[a mean-field microkinetic model on optB88-vdW//rev-vdW-DF2 (worse than guessing on published processes)] thermal ALD of Mo on Mo(321) using MoO2Br2 and HCOOH, doses: 10 Pa for 2 s then 100 Pa for 10 s, with 5 s purges (remark: this model missed its lab check; every site acts as a step edge in the model; saturation is unsure, as dense layers rebuild the surface; no growth of Mo, with solid MoO2 favoured; that may be false, as this functional puts deposition too far uphill): net Mo gain per ALD cycle at a substrate temperature of 100 °C = 0.00 atoms/nm², net Mo gain per ALD cycle at a substrate temperature of 300 °C = 0.00 atoms/nm², net Mo gain per ALD cycle at a substrate temperature of 400 °C = 0.00 atoms/nm²